DFT results

Calculations on a Ga atom (bonded to 4 O; 3.05 Å from the defect) at interstitial H (charge -1; as a hydroxyl; nearest metals Ga at 2.3 Å, Zn at 2.4 Å, In at 3.0 Å, Ga at 3.1 Å and In at 3.1 Å) in amorphous phase of In-Ga-Zn-O with 1:1:2 cation stoichiometry with HSE06 on r2SCAN geometries (remark: such values missed their lab check; a learned potential made the glass; it may ionize in a larger cell; metals trap two of the electrons, and in HSE06 such forms are almost never as stable as charge +1; the sign means little, as η is near 1) yield a quadrupole coupling C_Q of ⁷¹Ga of -14.5 MHz.
Calculations on the single-electron reduction of the [Fe(CN)2(H2O)4]⁺ cation to its neutral form in water (ligand, in any protonation state: cyanide) with r2SCAN-D4/SMD//B3LYP-D4 with 12 explicit outer waters (remark: the method's mean absolute error on like measurements is 0.30 V) yield a standard reduction potential vs SHE of 0.20 V.